Computed values

mBJ run on Al3Ga3As5Sb (Cm), under biaxial strain of -1% in the (001) plane finished: hole effective mass mh* harmonically averaged over directions = 0.250 m₀
GGA-PBEsol run on SnHf2O6 (P-3m1) finished: hole effective mass mh* harmonically averaged over directions = 0.978 m₀
SCAN run on h-BN (remark: doubtful) finished: hole effective mass mh* harmonically averaged over directions = 0.963 m₀
GGA-PBEsol run on Ag5PS4Cl2 (Amm2), uniaxial [001] strain of +2% (remark: doubtful) finished: hole effective mass mh* harmonically averaged over directions = 1.413 m₀
GGA-PBE run on AgLiTaNbO6 (R3), +2% uniaxial strain along [0001] (remark: doubtful) finished: hole effective mass mh* harmonically averaged over directions = 1.801 m₀
RPBE run on Ta2Zn2O7 (Fd-3m) finished: hole effective mass mh* harmonically averaged over directions = 1.323 m₀
rev-vdW-DF2 run on W2Mo2Se3Te5 (P3m1) finished: hole effective mass mh* harmonically averaged over directions = 0.733 m₀
r²SCAN run on TiHfSrBaO6 (F-43m) (remark: doubtful) finished: hole effective mass mh* harmonically averaged over directions = 1.240 m₀
GGA-PBE run on Mg2CdZnO4 (R-3m) (remark: doubtful) finished: hole effective mass mh* harmonically averaged over directions = 1.107 m₀
vdW-DF-cx run on HfSnSi2O8 (Pm) finished: hole effective mass mh* harmonically averaged over directions = 1.706 m₀
GGA-PBE run on HfZr2TiO8 (Pm), -1.5% biaxial strain in the (001) plane finished: hole effective mass mh* harmonically averaged over directions = 3.232 m₀, energy difference ΔE with respect to the unstrained lattice = 2.722 meV per atom, half-trace of the in-plane stress tensor (compression negative) = -1.440 GPa
GGA-PBEsol run on Zn2MgO3 (P63mc), under 6 GPa finished: hole effective mass mh* harmonically averaged over directions = 0.678 m₀
GGA-PBE run on GaIn2ScO6 (R3), uniaxial [1-100] strain of +1% (remark: doubtful) finished: hole effective mass mh* harmonically averaged over directions = 1.974 m₀
GGA-PBEsol run on AlLuO3 (Imma), shear strain of +3% between the [100] and [010] directions finished: hole effective mass mh* harmonically averaged over directions = 1.050 m₀, energy difference ΔE with respect to the unstrained lattice = 2.547 meV per atom, σ_shear = 2.743 GPa
GGA-PBEsol run on ordered Si0.5Ge0.5 (P21/m), under biaxial strain of -1% in the (001) plane (remark: doubtful: the gap is so narrow that the bands may be inverted) finished: hole effective mass mh* harmonically averaged over directions = 0.153 m₀
GGA-PBE run on TiZrSr2O6 (I4/m), under biaxial strain of -3% in the (110) plane (remark: doubtful) finished: hole effective mass mh* harmonically averaged over directions = 2.190 m₀
r²SCAN run on AlB3As4 (P-6m2) finished: hole effective mass mh* harmonically averaged over directions = 0.500 m₀
r²SCAN+D4+SOC run on BiRb6As (P4/mmm), under 6 GPa finished: hole effective mass mh* harmonically averaged over directions = 0.540 m₀
GGA-PBEsol run on TlCsCl3 (Fm-3m) finished: hole effective mass mh* harmonically averaged over directions = 0.576 m₀
GGA-PBE run on YLaSi2O7 (C2) (remark: doubtful) finished: hole effective mass mh* harmonically averaged over directions = 2.411 m₀
mBJ run on AlInSe3 (R-3c) finished: hole effective mass mh* harmonically averaged over directions = 0.184 m₀
PBE+rVV10L run on PAsO4 (Pnma), under biaxial strain of -1.6% in the (001) plane finished: hole effective mass mh* harmonically averaged over directions = 2.575 m₀
LDA run on TiSnPbSrO6 (I-4), under biaxial strain of -0.75% in the (100) plane finished: hole effective mass mh* harmonically averaged over directions = 1.308 m₀, energy difference ΔE with respect to the unstrained lattice = 1.606 meV per atom, half-trace of the in-plane stress tensor (compression negative) = -2.603 GPa
GGA-PBE run on alpha-V2O5 (Pmmn), under biaxial strain of +3% in the (100) plane finished: hole effective mass mh* harmonically averaged over directions = 4.967 m₀, energy difference ΔE with respect to the unstrained lattice = 5.617 meV per atom, half-trace of the in-plane stress tensor (compression negative) = 2.013 GPa
LDA run on GeSiS2Se2 (C2), [001] axis strained by +1%, remaining dimensions unchanged finished: hole effective mass mh* harmonically averaged over directions = 1.004 m₀, energy difference ΔE with respect to the unstrained lattice = 0.335 meV per atom, uniaxial stress (tension positive) = 0.541 GPa
GGA-PBEsol run on rutile-type SiO2 finished: hole effective mass mh* harmonically averaged over directions = 1.227 m₀
optB88-vdW run on BaSnO2 (P4mm) (remark: doubtful) finished: hole effective mass mh* harmonically averaged over directions = 1.035 m₀
PBE+D3(BJ) run on PtSnS4 (P-3m1), under biaxial strain of +1.5% in the (0001) plane finished: hole effective mass mh* harmonically averaged over directions = 1.034 m₀, energy difference ΔE with respect to the unstrained lattice = 4.722 meV per atom, half-trace of the in-plane stress tensor (compression negative) = 2.534 GPa
GGA-PBE run on TiAl2PbO6 (P4/mmm), under 2.5 GPa (remark: doubtful) finished: hole effective mass mh* harmonically averaged over directions = 2.259 m₀
PBE+D3 run on Janus SnSSe, [11-20] axis strained by +3.6%, remaining dimensions unchanged finished: hole effective mass mh* harmonically averaged over directions = 0.842 m₀, energy difference ΔE with respect to the unstrained lattice = 9.672 meV per atom, uniaxial stress (tension positive) = 3.345 GPa
GLLB-SC run on HfSiC2 (P63mc) (remark: doubtful) finished: hole effective mass mh* harmonically averaged over directions = 1.495 m₀
GLLB-SC run on griceite (LiF), under 5 GPa (remark: doubtful) finished: hole effective mass mh* harmonically averaged over directions = 2.720 m₀